Compound; Symmetry; experiment; Functional; Result
yttrium telluride (Y4Te7); #111; -; r²SCAN+rVV10; "calculated density 6.28 g cm⁻³; E_compound − E_competing phases 35 meV atom⁻¹; cohesive energy Ec 4.68 eV/atom; Fermi-level density of states 0.14 per eV per atom"
Sr2YNbO6; P21/c; -; r²SCAN; "calculated density 5.34 g cm⁻³; E_compound − E_competing phases -34 meV atom⁻¹; cohesive energy Ec 6.51 eV/atom"
AsNbO5; #85; -; r²SCAN; "calculated density 4.67 g cm⁻³; E_compound − E_competing phases -49 meV atom⁻¹; cohesive energy Ec 5.47 eV/atom"
La2Sc2O; P-3m1; -; r²SCAN; "calculated density 5.51 g cm⁻³; E_compound − E_competing phases 159 meV atom⁻¹; cohesive energy Ec 4.88 eV/atom; Fermi-level density of states 1.18 per eV per atom"
platinum bismuth sulfide (Pt3Bi2S2); #199; -; r²SCAN+rVV10; "calculated density 11.76 g cm⁻³; cohesive energy Ec 4.56 eV/atom; Fermi-level density of states 0.19 per eV per atom"
BaMg5Sn2 intermetallic; #123; -; r²SCAN; "calculated density 3.61 g cm⁻³; E_compound − E_competing phases 114 meV atom⁻¹; cohesive energy Ec 2.38 eV/atom; Fermi-level density of states 0.32 per eV per atom"
silver bismuth telluride (AgBi4Te7); #164; -; HSE06+D3; "calculated density 8.36 g cm⁻³; E_compound − E_competing phases 34 meV atom⁻¹"
strontium scandium oxide (SrSc2O2); #139; -; GGA-PBEsol; "calculated density 3.04 g cm⁻³; E_compound − E_competing phases 159 meV atom⁻¹; Fermi-level density of states 0.57 per eV per atom"
RuSbS; P21/c; density = 7.76 g/cm³ (arsenopyrite type, 298 K, X-ray density); r²SCAN+rVV10; "calculated density 7.70 g cm⁻³; E_compound − E_competing phases -36 meV atom⁻¹; cohesive energy Ec 4.74 eV/atom"
α-Sm2S3; Pnma; density = 5.87 g/cm³ (type A); r²SCAN; "calculated density 5.75 g cm⁻³; E_compound − E_competing phases -45 meV atom⁻¹"
SrCu4As2; R-3m; -; r²SCAN+rVV10; "calculated density 7.04 g cm⁻³; E_compound − E_competing phases 30 meV atom⁻¹; cohesive energy Ec 3.93 eV/atom; Fermi-level density of states 0.22 per eV per atom"
Ta6W5Os intermetallic; #71; -; r²SCAN+rVV10; "calculated density 18.42 g cm⁻³; E_compound − E_competing phases 1 meV atom⁻¹; cohesive energy Ec 8.59 eV/atom; Fermi-level density of states 0.44 per eV per atom"